compound  system  theory  remark  ⁶⁷Zn quadrupole coupling constant (C_Q) [MHz]
amorphous InGaZnO4 of low density (5.24 g/cm³)  Zn atom (bonded to 4 O at 1.92 to 2.09 Å), defect-free, quenched sample 3  HSE06 on r2SCAN geometries  such values missed their lab check; a learned potential made the glass  -22.0